Calculated properties

According to HSE06, the (La_{Hf} + V_{O}) complex in monoclinic hafnia (O site with 3 Hf ligands, mean bond length 2.08 Å, net spin moment 0 μB when the charge is -1 and 1 μB when it is -2) (remark: such energies were too low in their lab check) has a vertical photoionization energy for electron emission from charge state -2 of 1.02 eV.